PET-OMat-S (machine-learned potential) gives Mo5 Pt2 Ta1 (space group #115) a bulk modulus of 240 GPa.
MACE-MPA-0 (machine-learned potential) gives B1 Cu1 Hg1 Se4 Zn1 (space group #82) a formation energy of -0.3 eV per atom.
DFT-LDA gives S3 Se3 V1 W2 (space group #8) a density of states within about 0.2 eV of the Fermi level of 0.393 states/eV per atom.
DFT (r2SCAN) predicts that B2 Co2 Y1 (space group #139) has a density of 6.455 g/cm³, a mean distance to the nearest neighbour of 2.163 Å, a lattice constant a of 3.531 Å, a lattice constant c of 9.424 Å and a mean distance from the Y site to its 16 nearest neighbours of 2.918 Å. In the lab, it shows a = 3.561 Å (298 K).